Simulation summary

| compound | space group | system | method | largest phase-matched effective d at 2090 nm [pm/V] | phase-matched d²/n³ at 2090 nm [pm²/V²] | powder's d at 2090 nm [pm/V] | largest d for like polarisations at 2090 nm [pm/V] |
|---|---|---|---|---|---|---|---|
| Li₂ZnCl₄ | I4̄2m | wavelength: 2090 | at 2090 nm, r²SCAN carried to HSE06's gap by Miller's rule | 0.40 | 0.041 | 0.34 | 0.47 |